According to LDA, V₅Ru₂Fe (space group I4/mmm, #139) (remark: doubtful: it includes the strain energy of another functional's geometry) has a formation energy from the elements of -0.26 eV per atom.

According to HSE, LuAsSb (space group P4/nmm, #129) has a formation energy from the elements of -0.75 eV per atom.

At the RPA@r2SCAN level, Mg₂N (space group R3̄m, #166) shows a formation energy from the elements of -0.60 eV per atom.

At the PBEsol+D3(BJ) level, NaBiS₂ (space group Cmmm, #65) (remark: doubtful: it includes the strain energy of another functional's geometry) shows a formation energy from the elements of -1.01 eV per atom.

According to r2SCAN+rVV10, Ge₂Bi₂S₅ (space group P3m1, #156) (21% unlike-species pairs, P3m1 ordering) has a formation energy from the elements of -0.29 eV per atom.

At the MS-PBEl level, SbGaO₃ (space group Pnma, #62) (remark: doubtful: it includes the strain energy of another functional's geometry) shows a formation energy from the elements of -1.29 eV per atom.

At the HSE level, IrSn₂ (space group Fm3̄m, #225) shows a formation energy from the elements of -0.38 eV per atom.

According to GGA-PBEsol, Hf₂Fe₇ (space group C2/m, #12) has a formation energy from the elements of -0.22 eV per atom.

According to r²SCAN, CaCu5-type LaNi₅ (remark: doubtful: it includes the strain energy of another functional's geometry) has a formation energy from the elements of -0.25 eV per atom. When it is measured, the formation enthalpy is -161.4 kJ/mol (298 K, Al solution calorimetry).

At the GGA-PBEsol level, In₃GaP₂Sb₂ (space group Amm2, #38) shows a formation energy from the elements of -0.10 eV per atom.

According to HSE, CaAl2Se2S2 (space group P-4) has a formation energy from the elements of -1.41 eV per atom.

At the AM05 level, Nb₃Cr (space group P6₃/mmc, #194) (remark: doubtful: it includes the strain energy of another functional's geometry) shows a formation energy from the elements of 0.16 eV per atom.